Calculated properties

Crystal; Space group; System; Theory; Remark; Result
SrBi2S6; P-31m; +2% uniaxial strain along [1-100], other dimensions held; r2SCAN+SOC; -; "ΔE vs. the undeformed cell 2.439 meV per atom; axial stress under uniaxial loading (tensile positive) 1.343 GPa"
trigonal Se; -; under uniaxial strain of +1.5% in the [11̄00] direction, other dimensions fixed; optB88-vdW; doubtful: it relaxed to a cell whose proportions differ from the given one's by over 8%; "ΔE vs. the undeformed cell 0.478 meV per atom; axial stress under uniaxial loading (tensile positive) 0.371 GPa"
tetragonal Ba₂Lu₂O₅; No. 123; +1.5% equibiaxial strain in (001); r2SCAN+D4; -; "ΔE vs. the undeformed cell 5.851 meV per atom; mean in-plane stress (negative in compression) 3.624 GPa"
trigonal AgAlSe₂; No. 156; under uniaxial strain of +1.5% in the [11̄00] direction, other dimensions fixed; PBEsol; -; "ΔE vs. the undeformed cell 1.457 meV per atom; axial stress under uniaxial loading (tensile positive) 1.514 GPa"
γ''-NbNi₃; No. 139; +1% [001] uniaxial strain; PET-OMat-S (machine-learned potential); -; "ΔE vs. the undeformed cell 0.617 meV per atom; axial stress under uniaxial loading (tensile positive) 1.675 GPa"
scrutinyite (PbO₂); -; -0.5% [100] uniaxial strain; PET-OMAD-S+D3(BJ) (machine-learned potential); -; "ΔE vs. the undeformed cell 0.090 meV per atom; axial stress under uniaxial loading (tensile positive) -0.420 GPa"
LuAl2Si2; P-3m1; +1.6% biaxial strain in the (0001) plane, other dimensions held; PET-OMat-S (machine-learned potential); -; "ΔE vs. the undeformed cell 5.749 meV per atom; mean in-plane stress (negative in compression) 2.904 GPa"
orthorhombic Si₂CN₄; No. 41; +1.2% [100] uniaxial strain; GFN1-xTB (tight binding); -; "ΔE vs. the undeformed cell 0.775 meV per atom; axial stress under uniaxial loading (tensile positive) 1.454 GPa"
orthorhombic BaHgSe₂; No. 38; -1% [100] uniaxial strain; PBEsol; -; "ΔE vs. the undeformed cell 0.472 meV per atom; axial stress under uniaxial loading (tensile positive) -0.500 GPa"
RbCdSbBr3Cl3; P1; +1.6% uniaxial strain along [100]; r²SCAN; -; "ΔE vs. the undeformed cell 0.357 meV per atom; axial stress under uniaxial loading (tensile positive) 0.200 GPa"
monoclinic Ga₃Al₂As₃P₂; No. 8; shear strain of +0.75% between the [001] and [010] directions; r²SCAN; -; "ΔE vs. the undeformed cell 0.242 meV per atom; shear stress σs 0.474 GPa"
rhombohedral Cd₄SSe₂Te; No. 160; +1% equibiaxial strain in (101̄0); Stillinger-Weber (force field); -; "ΔE vs. the undeformed cell 1.749 meV per atom; mean in-plane stress (negative in compression) 0.958 GPa"
tetragonal MgHgGe₂As₄; No. 82; +1.2% [001] uniaxial strain; r²SCAN; -; "ΔE vs. the undeformed cell 0.527 meV per atom; axial stress under uniaxial loading (tensile positive) 0.573 GPa"
orthorhombic CdBe₃S₃Se; No. 25; under uniaxial strain of +3% in the [100] direction, other dimensions fixed; r²SCAN; -; "ΔE vs. the undeformed cell 6.956 meV per atom; axial stress under uniaxial loading (tensile positive) 4.123 GPa"
trigonal MgGeN₂; No. 156; -3% [0001] uniaxial strain; AM05; -; "ΔE vs. the undeformed cell 8.701 meV per atom; axial stress under uniaxial loading (tensile positive) -7.465 GPa"
monoclinic AuGeTe₄; No. 12; -2.4% equibiaxial strain in (010); MACE-MPA-0 (machine-learned potential); -; "ΔE vs. the undeformed cell 3.822 meV per atom; mean in-plane stress (negative in compression) -0.721 GPa"
B20 RuGe; P213; +1.5% biaxial strain in the (111) plane; PBEsol; -; "ΔE vs. the undeformed cell 7.626 meV per atom; mean in-plane stress (negative in compression) 5.651 GPa"
scheelite-type LuVO₄; -; +0.5% equibiaxial strain in (110); PBEsol; -; "ΔE vs. the undeformed cell 0.393 meV per atom; mean in-plane stress (negative in compression) 1.129 GPa"
InAl2N3; Imm2; +1% biaxial strain in the (010) plane; vdW-DF-cx; -; "ΔE vs. the undeformed cell 2.588 meV per atom; mean in-plane stress (negative in compression) 3.555 GPa"
monoclinic Si; No. 12; +1% [100] uniaxial strain; PET-OMat-S (machine-learned potential); -; "ΔE vs. the undeformed cell 0.782 meV per atom; axial stress under uniaxial loading (tensile positive) 1.186 GPa"
Na2GeMoN4; I-4; +0.8% uniaxial strain along [001]; r²SCAN; -; "ΔE vs. the undeformed cell 0.158 meV per atom; axial stress under uniaxial loading (tensile positive) 0.450 GPa"
monoclinic Cd₃ZnS₃Te; No. 6; +0.5% equibiaxial strain in (010); r²SCAN; -; "ΔE vs. the undeformed cell 0.354 meV per atom; mean in-plane stress (negative in compression) 0.432 GPa"
Pd3Si2; R-3m; +1.2% biaxial strain in the (0001) plane; PBEsol; doubtful; ΔE vs. the undeformed cell 3.165 meV per atom
rhombohedral GaAlSb₂; No. 160; -1.2% equibiaxial strain in (0001); r²SCAN; -; "ΔE vs. the undeformed cell 3.386 meV per atom; mean in-plane stress (negative in compression) -1.546 GPa"
trigonal Pb₅SnS₄Se₂; No. 164; +2.4% equibiaxial strain in (112̄0); r2SCAN+rVV10; -; "ΔE vs. the undeformed cell 9.837 meV per atom; mean in-plane stress (negative in compression) 2.370 GPa"
ZB InP; -; shear strain of +1.2% between the [110] and [001] directions; r²SCAN; -; "ΔE vs. the undeformed cell 0.543 meV per atom; shear stress σs 0.558 GPa"
2H-WTe₂; -; +1.6% [0001] uniaxial strain; rVV10; -; "ΔE vs. the undeformed cell 0.940 meV per atom; axial stress under uniaxial loading (tensile positive) 0.684 GPa"
YBi3O4Se2; Amm2; +1% biaxial strain in the (001) plane; r2SCAN+rVV10; -; "ΔE vs. the undeformed cell 2.388 meV per atom; mean in-plane stress (negative in compression) 2.120 GPa"
c-BAs; -; (110) biaxial strain, ε∥ = +2%, ε⊥ = 0; PET-OMat-S (machine-learned potential); -; "ΔE vs. the undeformed cell 11.54 meV per atom; mean in-plane stress (negative in compression) 6.284 GPa"
BaCa4Cd; P4/mmm; -1.5% biaxial strain in the (001) plane; r2SCAN+D3(BJ)+SOC; doubtful; ΔE vs. the undeformed cell 1.711 meV per atom
rhombohedral Ge₃Si₅; No. 160; -1.6% [0001] uniaxial strain; optPBE-vdW; -; "ΔE vs. the undeformed cell 2.838 meV per atom; axial stress under uniaxial loading (tensile positive) -2.588 GPa"
Cd4Co; I4/m; +2.25% biaxial strain in the (001) plane; PET-OMat-S (machine-learned potential); -; "ΔE vs. the undeformed cell 2.022 meV per atom; mean in-plane stress (negative in compression) 0.452 GPa"